DFT results

Task: estimate the r2SCAN meta-GGA result for Pd₆IrPt [No. 123].
Answer: average volume per atom 14.9 Å³/atom

Q: What does DFT-LDA give for Ge₃SeTe₂ [No. 156]?
A: The average volume per atom is 23.9 Å³/atom.